formula & space group & case & theory & remark & result \\
\hline
ordered Mg$_{0.5}$Zn$_{0.5}$O & C2/m, monoclinic & aluminum at the zinc position (site 1 of 2), sublattice concentration 1/9 & PBE+D3(BJ) & doubtful: it includes the strain energy of another functional's geometry & substitution energy E$_{sub}$ -1.72 eV \\
Ti$_2$CN & R$\bar{3}$m, rhombohedral & - & LDA & - & DOS near E$_F$ (about ±0.4 eV) 0.308 states/eV per atom \\
RhMo & P$\bar{6}$m2, hexagonal & - & GGA-PBEsol & - & enthalpy of formation -0.12 eV atom⁻¹ \\
tetragonal lanthanum niobate & - & (001)-oriented surface, 11.7 Å thick & GGA-PBE & - & ionization energy 6.91 eV \\